[DFT-r2SCAN] Ag1 Au2 Mg3 (#123), constrained to the Mg₃Ir₂Ag lattice: N(E) within ~0.2 eV of E_F = 0.240 states/eV per atom, free-carrier plasma energy averaged over all directions = 8.420 eV, in-plane Drude plasma frequency = 8.635 eV, intraband plasma frequency ω_p (E ∥ c) = 7.972 eV, bulk resistivity × MFP, directional mean = 9.513 10⁻¹⁶ Ω m², ρ_0λ within the basal plane = 9.072 10⁻¹⁶ Ω m²
[optB86b-vdW] Ag2 Cu2 Zn1 (#139): N(E) within ~0.2 eV of E_F = 0.282 states/eV per atom
[DFT-PBEsol] HfTiZnIn (P4mm): N(E) within ~0.2 eV of E_F = 0.962 states/eV per atom, mean Fermi velocity ⟨v_F⟩ = 2.622 10⁵ m/s, isotropic shear modulus μ (Hill approximation) = 52.22 GPa, Young's modulus (Voigt–Reuss–Hill average) = 135.8 GPa, C11 = 162.9 GPa, C12 = 84.85 GPa
[DFT-PBEsol] Zn3Cu (I4/mmm): N(E) within ~0.2 eV of E_F = 0.232 states/eV per atom, mean Fermi velocity ⟨v_F⟩ = 11.13 10⁵ m/s
[DFT (LDA)] CoNi4 (Immm): N(E) within ~0.2 eV of E_F = 1.372 states/eV per atom, near-E_F spin polarization = -74.99 %, maximum atom-resolved spin moment = 1.657 μB
[DFT (LDA)] Cu3 Ta1 (#123): N(E) within ~0.2 eV of E_F = 0.547 states/eV per atom, mean Fermi velocity ⟨v_F⟩ = 5.417 10⁵ m/s
[WC] B4 Sc1 Ti1 (#191): N(E) within ~0.2 eV of E_F = 0.257 states/eV per atom
[HISS+SOC] Ba1 Ga2 Ge2 (#139): N(E) within ~0.2 eV of E_F = 0.243 states/eV per atom
[DFT (LDA)] Cu1 Nb1 (#123): N(E) within ~0.2 eV of E_F = 0.780 states/eV per atom, mean Fermi velocity ⟨v_F⟩ = 5.720 10⁵ m/s
[LAK] Mo2 Rh3 Ru1 Si2 (#107), -2.4% [110] uniaxial strain: N(E) within ~0.2 eV of E_F = 0.416 states/eV per atom
[HSE06+D3(BJ)] Bi1 Sb3 Tl4 (#139), constrained to the In₄BiSb₃ lattice: N(E) within ~0.2 eV of E_F = 0.442 states/eV per atom
[LDA+SOC] Al1 La3 O1 (#221), shear strain of +2.25% between the [110] and [001] directions: N(E) within ~0.2 eV of E_F = 0.643 states/eV per atom
[r²SCAN+rVV10] Ag2 Ga1 Y2 (#65): N(E) within ~0.2 eV of E_F = 0.617 states/eV per atom
[r²SCAN+SOC] Au2 Cd1 Ti1 (#225): N(E) within ~0.2 eV of E_F = 0.555 states/eV per atom
[SOGGA11] Mg1 Se2 (#140): N(E) within ~0.2 eV of E_F = 0.205 states/eV per atom
[r²SCAN+SOC] Al2 Cu1 Ga1 La1 (#107), biaxially strained by -1.5% in the (001) plane: N(E) within ~0.2 eV of E_F = 0.267 states/eV per atom, strain energy = 3.550 meV atom⁻¹, mean biaxial stress (tension positive) = -2.013 GPa
[AM05] La1 Zr3 (#123): N(E) within ~0.2 eV of E_F = 1.363 states/eV per atom, mean Fermi velocity ⟨v_F⟩ = 3.491 10⁵ m/s
[r²SCAN+D3(BJ)+SOC] Sn1 Zn1 Zr6 (#200): N(E) within ~0.2 eV of E_F = 1.048 states/eV per atom
[DFT-HSE06] Pb1 Si1 Sn2 (#187), uniaxial [0001] strain of -3%, laterally clamped (remark: doubtful): N(E) within ~0.2 eV of E_F = 0.122 states/eV per atom
[DFT-PBEsol] HfZr4 (Immm), +2% biaxial strain in the (010) plane: N(E) within ~0.2 eV of E_F = 0.923 states/eV per atom, strain energy = 10.65 meV atom⁻¹, mean biaxial stress (tension positive) = 3.716 GPa
[DFT-PBEsol] Al1 V1 (#65): N(E) within ~0.2 eV of E_F = 0.617 states/eV per atom, mean Fermi velocity ⟨v_F⟩ = 3.740 10⁵ m/s, isotropic shear modulus μ (Hill approximation) = 83.23 GPa, Young's modulus (Voigt–Reuss–Hill average) = 211.5 GPa, Poisson's ratio (Hill) = 0.271, longitudinal acoustic velocity (polycrystalline average) = 7.530 km/s
[DFT (LDA)] Ge2 Si4 Ta3 (#21): N(E) within ~0.2 eV of E_F = 0.367 states/eV per atom
[DFT-PBEsol] Cr1 W3 (#223) (remark: doubtful): N(E) within ~0.2 eV of E_F = 0.427 states/eV per atom
[DFT-r2SCAN] TaAg2In (F-43m): N(E) within ~0.2 eV of E_F = 0.626 states/eV per atom, mean Fermi velocity ⟨v_F⟩ = 3.353 10⁵ m/s, free-carrier plasma energy averaged over all directions = 3.759 eV, bulk resistivity × MFP, directional mean = 15.78 10⁻¹⁶ Ω m²
[DFT-r2SCAN] In3 Pd2 (#164): N(E) within ~0.2 eV of E_F = 0.280 states/eV per atom
[r²SCAN-L] Zr3In (Pmmm): N(E) within ~0.2 eV of E_F = 1.240 states/eV per atom
[DFT-r2SCAN] FeIr7 (Fm-3m), at 5 GPa (remark: not the ground state; doubtful): N(E) within ~0.2 eV of E_F = 0.694 states/eV per atom
[LAK] Co2PtNiAl2 (P4mm): N(E) within ~0.2 eV of E_F = 0.580 states/eV per atom, near-E_F spin polarization = -31.90 %, maximum atom-resolved spin moment = 1.766 μB
[DFT (LDA)] S1 Sn1 Te1 (#12), biaxially strained by +0.8% in the (100) plane: N(E) within ~0.2 eV of E_F = 0.305 states/eV per atom, strain energy = 0.776 meV atom⁻¹, mean biaxial stress (tension positive) = 0.591 GPa
[OFR2] In1 Ni1 Sn1 (#216): N(E) within ~0.2 eV of E_F = 0.360 states/eV per atom, mean Fermi velocity ⟨v_F⟩ = 9.487 10⁵ m/s
[DFT-PBEsol] Ge1 Pb5 Sn2 (#35), biaxially strained by +3% in the (001) plane: N(E) within ~0.2 eV of E_F = 0.240 states/eV per atom, strain energy = 6.793 meV atom⁻¹, mean biaxial stress (tension positive) = 0.997 GPa
[DFT-HSE06] Au1 Rh1 Sn2 (#164): N(E) within ~0.2 eV of E_F = 0.347 states/eV per atom